[SCAN] Hg7SSeTe5 (Cm) (remark: doubtful: it includes the strain energy of another functional's geometry): energy of mixing ΔE_mix (reference states: Hg7S2Te5 and Hg7Se2Te5, both in space group Cm) = -0.033 meV/atom